First-principles data

When cubic BaSrZnTeO6 [F-43m] is calculated with LDA+U, the calculated E_gap is 1.3 eV. When Zn2Sc3InO8 [R-3m] is calculated with r²SCAN, the calculated E_gap is 3.6 eV. When orthorhombic lanthanum yttriate [Pnma] (ε_biax = -1.2% in the (001) plane) is calculated with GW (G0W0@PBEsol), the calculated minimum direct band gap is 7.422 eV. When AlB2-type BaGa2 [P6/mmm] is calculated with r²SCAN, the lowest optical phonon frequency at Γ (imaginary shown as negative) is 80.27 cm⁻¹. We ran rVV10 on monoclinic niobium oxydibromide [C2] and found that its formation enthalpy is -1.8 eV atom⁻¹. When monoclinic Sr2ScNbO6 [C2/m] is calculated with r²SCAN (remark: doubtful), the conduction-band effective mass is 0.75 m_0. When orthorhombic ordered Al2Hf0.5Ti0.5O5 [Amm2] is calculated with GGA-PBEsol, the volume per atom is 11 Å³ per atom. We ran HSE on triclinic AlIn3N2PAs [P1] (-1% [001] uniaxial strain) and found that its maximum first-shell bond length around indium is 2.212 angstrom and its mean transverse normal strain is 0.283 %. We ran MACE-MPA-0 (machine-learned potential) on orthorhombic ordered Sn0.5Ge0.2Si0.3 [Imm2] (ε_biax = -0.8% in the (100) plane) and found that its total energy per atom referenced to zero strain is 0.946 meV/atom and its avg. in-plane stress (+ = tension) is -0.687 GPa. When tetragonal AgAuCdSiS4 [I-4] is calculated with r²SCAN, the conduction-band effective mass is 0.18 m_0. When rhombohedral LaHBr2 [R3m] is calculated with M08-SO, the calculated minimum direct band gap is 7.093 eV. When tetragonal FeIr3 [I4/mmm] is calculated with HSE, the formation enthalpy is -0.2 eV atom⁻¹. When Zr6Al2GaC3 [C2/m] (-2% biaxial strain in the (001) plane) is calculated with PET-OMAD-S (machine-learned potential), the total energy per atom referenced to zero strain is 11.21 meV/atom and the avg. in-plane stress (+ = tension) is -5.492 GPa. When trigonal HfSnS2Te2 [P3m1] is calculated with optPBE-vdW, the volume per atom is 29 Å³ per atom. We ran GGA-PBEsol on cubic NiPt3Si8 [Pm-3m] (remark: without LO-TO splitting) and found that its maximum zone-center phonon frequency (no LO-TO splitting) is 409 cm⁻¹. When NaAlAsH [P63mc] is calculated with HSE, the calculated E_gap is 2.8 eV. When BiSb [R3m] is calculated with SevenNet-0 (machine-learned potential), the lowest optical phonon frequency at Γ (imaginary shown as negative) is 69.06 cm⁻¹. We ran HSE on RbKO2 [C2/c] and found that its lattice constant a is 6.933 angstrom, its b is 7.195 angstrom, its lattice constant c is 6.688 angstrom, its ρ_calc is 3.124 g/cm³, its average nearest-neighbor distance ⟨dNN⟩ is 2.108 angstrom and its lattice angle β of the conventional cell is 93.82 deg. We ran HSE on rhombohedral ordered Mg0.2Zn0.8Se0.2Te0.8 [R3m] and found that its ρ_calc is 5.064 g/cm³, its average nearest-neighbor distance ⟨dNN⟩ is 2.618 angstrom, its lattice constant a is 4.322 angstrom, its lattice constant c is 53.22 angstrom and its ⟨dNN⟩ (Mg site, 4-fold coordination) is 2.744 angstrom. When hexagonal ordered Mo2Sn0.5Ge0.5C [P-6m2] is calculated with PET-MAD-S 1.6 (machine-learned potential), the second-order elastic constant C44 is 97.44 GPa, the Voigt-Reuss-Hill Poisson ratio ν_VRH is 0.301, the longitudinal acoustic velocity (polycrystalline average) is 5.809 km/s, the vt (polycrystal) is 3.097 km/s and the elastic Debye temperature θD is 427.7 K. We ran GGA-PBEsol on tetragonal CaMgYZn [P4mm] and found that its formation enthalpy is -0.2 eV atom⁻¹. We ran r²SCAN on orthorhombic Hf2Mo [Cmcm] (-1% [010] uniaxial strain) (remark: without LO-TO splitting) and found that its maximum zone-center phonon frequency (no LO-TO splitting) is 194 cm⁻¹. We ran HSE06+D3(BJ) on monoclinic TaWSe3Te [Pm] and found that its volume per atom is 21 Å³ per atom. When hexagonal YPtP [P-6m2] is calculated with PET-OMAD-S (machine-learned potential) (remark: without LO-TO splitting), the maximum zone-center phonon frequency (no LO-TO splitting) is 333 cm⁻¹. When Hf2TiSiO8 [I-4m2] is calculated with r²SCAN, the lowest optical phonon frequency at Γ (imaginary shown as negative) is 109.8 cm⁻¹, the mean phonon thermal conductivity κph at a temperature of 300 K is 5.282 W/(m K), the κL (⊥ c, 300 K) is 5.143 W/(m K), the c-axis component of the lattice thermal conductivity tensor at 300 K is 5.561 W/(m K) and the mean phonon thermal conductivity κph at 300 K, excluding phonon-isotope scattering is 5.296 W/(m K). We ran LDA on tetragonal niobyl arsenate [P4/n] and found that its calculated minimum direct band gap is 3.333 eV. We ran GGA-PBEsol on Ag2B [P-3m1] and found that its DOS near EF (about ±0.2 eV) is 0.262 states/eV per atom, its direction-averaged ωp is 7.234 eV, its Drude plasma frequency for light polarized in the basal plane is 7.939 eV, its c-axis Drude plasma frequency is 5.563 eV, its orientation-averaged ρλ product is 10.03 10⁻¹⁶ Ω m² and its in-plane ρ0 × λ (⊥ c) is 8.123 10⁻¹⁶ Ω m². We ran MACE-MPA-0 (machine-learned potential) on tetragonal AuInS2 [P4_2/m] and found that its volume per atom is 33 Å³ per atom. We ran HSE on monoclinic Sr2Al2O5 [C2/m] and found that its calculated minimum direct band gap is 5.694 eV. When tetragonal Cu2ScGaSe4 [I-42m] is calculated with r²SCAN, the harmonic mean of the directional hole effective masses is 0.913 m_0. We ran BEEF-vdW on Ba2N2I [C2/c] and found that its calculated E_gap is 0.0 eV. We ran HSE on orthorhombic NaYSeTe [I2_12_12_1] (ε_biax = -0.8% in the (001) plane) and found that its calculated E_gap is 3.2 eV.